Simulation summary

According to DFT (r2SCAN), Sr2LaO3 (space group P-6m2) has a net moment of 0.00 μB/atom.